Calculations on SnCaAs (space group Pnma) with DFT-r2SCAN yield an atomic volume of 26.2 Å^3/atom.
With DFT-r2SCAN, we obtain for LiGeAsTe3 (space group P3m1) an ε∞ of 28.65.
With DFT-PBEsol, we obtain for ZrCu2Zn (space group Fm-3m) a volumetric mass density of 8.21 g/cc and a density of states at the Fermi energy of 0.32 per eV per atom.
Calculations on Sn₂RbBrF₄ (space group Fmm2) with r2SCAN+rVV10 yield an E_f of -2.25 eV atom⁻¹.
With DFT-r2SCAN, we obtain for NaAcCu2Sb2 (space group P-3m1) a volumetric mass density of 6.84 g/cc, a cohesion energy of 3.55 eV atom⁻¹ and a density of states at the Fermi energy of 0.11 per eV per atom.
Calculations on Hg₃Li (space group P6₃/mmc) with r2SCAN+rVV10 yield a volumetric mass density of 12.30 g/cc, an energy above the convex hull of competing phases of 1 meV per atom, a cohesion energy of 1.18 eV atom⁻¹ and a density of states at the Fermi energy of 0.27 per eV per atom.
With DFT-r2SCAN, we obtain for Os₃DyB₂ (space group P6/mmm) a shear modulus of elasticity of 134 GPa and an E-modulus of 346 GPa.
Calculations on GeAsTe₂I (space group P3m1) with r2SCAN+rVV10 yield a volumetric mass density of 5.86 g/cc, an energy above the convex hull of competing phases of 29 meV per atom and a cohesion energy of 2.80 eV atom⁻¹.
With r2SCAN, static, by perturbation theory, we obtain for Tl₂AsF₅ (space group Fmm2) a powder-averaged static SHG coefficient of 2.11 pm/V and a maximum co-polarised NLO coefficient d in the static limit of 3.51 pm/V.
Calculations on antifluorite dirubidium telluride with r2SCAN with independent particles and HSE06's gap, at long wavelengths yield a Δn(ω→0) in the IPA of 0.000 and a static refractive index in the independent-particle approximation of 1.86.
With DFT-r2SCAN, we obtain for TlLi₃ (space group Fm3̄m) an E_f of -0.26 eV atom⁻¹.
Calculations on NbTi₃Sb₂ (space group P4̄m2) with DFT-PBEsol yield a net magnetization of 0.00 Bohr magnetons per atom.
With DFT-HSE06, we obtain for AlZnCl₄ (space group P3̄) a calculated E_gap of 4.37 eV.
Calculations on Ni₂TlTe₂ (space group I4/mmm) with r2SCAN+rVV10 yield a current spin polarization P (majority minus minority) of 13 %, a root mean square Fermi velocity of 4.81 10⁵ m/s, a minimum plasma frequency over all directions of 3.04 eV, a resistivity–mean free path product of 18.0 10⁻¹⁶ Ω m², a resistivity–mean free path product along the most favorable axis of 15.7 10⁻¹⁶ Ω m² and a highest ρλ among the transport axes of 25.4 10⁻¹⁶ Ω m².
With r2SCAN+rVV10, we obtain for ThNa₂Sb₂ (space group P3̄m1) an average effective mass of the heavier carrier of 0.74 m0.
Calculations on GaZn₂Te₂Cl₃ (space group C2) with r2SCAN+rVV10 yield a volumetric mass density of 4.16 g/cc, an energy above the convex hull of competing phases of 33 meV per atom and a cohesion energy of 2.88 eV atom⁻¹.